DFT results

- Ta₄Ag (C2/m): r2SCAN net spin moment 0.00 μB per atom